Simulation summary

formula  symmetry  functional  r2SCAN high-frequency relative permittivity
ordered Mg0.5Zn0.5O  No. 123  r²SCAN  3.88
AsCu3Ga2P12Si5Zn  No. 1  r²SCAN  11.96
O7TeV2  No. 19  r²SCAN  4.19
SnGe2O6  P42/mnm  r²SCAN  4.09
C3H3O3N3  No. 15  r²SCAN  2.67
Al2GaInSb4  No. 121  r²SCAN  12.34
In7P8S32Tl  No. 82  r²SCAN  5.59
Ba2H2O4  No. 12  r²SCAN  2.96
Cd7STe6  No. 160  r²SCAN  7.40
CeO16Th6Zr  No. 166  r²SCAN  4.93
GaS2Y  No. 166  r²SCAN  7.38
K3Sc3Se4Te2  No. 164  r²SCAN  6.48